Computed values

r2SCAN meta-GGA gives a v_Ag^0 center in Ag2SrTe2 [#139] (25-atom cell, chemical potentials of the pure elements) a formation enthalpy of 0.56 eV.